crystal, case, theory, remark, initial-state In 1s binding-energy shift (relative to its element's mean in the defect-free film) [eV], initial-state In 1s binding-energy shift (relative to the same atom without the defect) [eV]
a-InGaZnO (In:Ga:Zn = 5:1:3), "In atom (bonded to 6 O; 3.97 Å from the defect) at an O vacancy holding two H (charge +2; as one H on metal and a hydroxyl; the missing O was bonded to 2 In and 2 Zn; nearest metals In at 1.9 Å, Zn at 2.1 Å, Zn at 2.2 Å, In at 2.6 Å and Zn at 3.7 Å)", r2SCAN, "not checked against measurements; a learned potential made the glass; without the cell's charged background, about 0.2 eV higher per unit of positive charge; with the core hole its sign may differ", -0.12, 0.08
a-InGaZnO4 model prepared by cooling at 3 K/ps, "In atom (bonded to 5 O; to 6 O without the defect; 1.93 Å from the defect) at an O vacancy (charge 0; the missing O was bonded to 1 In, 1 Ga and 1 Zn; nearest metals Ga at 1.6 Å, Zn at 1.6 Å, In at 1.9 Å, Ga at 3.5 Å and Ga at 3.6 Å)", r2SCAN, not checked against measurements; a learned potential made the glass; with the core hole its sign may differ, 0.62, 0.50
amorphous In-Zn-O with In:Zn = 5:1, "In atom (bonded to 6 O; 3.83 Å from the defect) at an O vacancy (charge +2; the missing O was bonded to 2 In and 2 Zn; nearest metals Zn at 2.3 Å, In at 2.4 Å, In at 2.4 Å, Zn at 2.7 Å and In at 3.8 Å)", r2SCAN, "not checked against measurements; a learned potential made the glass; without the cell's charged background, about 0.2 eV higher per unit of positive charge; with the core hole its sign may differ", 0.07, 0.07
amorphous In-Ga-Zn oxide (In:Ga:Zn = 4:1:1), "In atom (bonded to 5 O; to 4 O without the defect; 2.70 Å from the defect) at an O vacancy holding two H (charge +2; as one H on metal and a hydroxyl; the missing O was bonded to 4 In; nearest metals In at 2.1 Å, In at 2.3 Å, In at 2.5 Å, In at 2.6 Å and Ga at 3.3 Å)", r2SCAN, "not checked against measurements; a learned potential made the glass; without the cell's charged background, about 0.2 eV higher per unit of positive charge; with the core hole its sign may differ", 0.29, 0.29